formula; space group; case; functional; shear modulus (Hill average) [GPa]; Young's modulus (Hill average) [GPa]; elastic constant C11 [GPa]; elastic constant C12 [GPa]; elastic constant C13 [GPa]; elastic constant C33 [GPa]
BaGeO3; #166; fixed BaSiO3 cell; SevenNet-0 (machine-learned potential); 75.49; 198.4; 269.1; 125.2; 115.2; 362.8